Calculated properties

fcc ruthenium metal | r2SCAN meta-GGA | 400–700 nm absorption cross section per volume of a sphere in water in the small-particle limit: 5.7 μm²/μm³ | 700–1350 nm absorption cross section per volume of a sphere in water in the small-particle limit: 1.8 μm²/μm³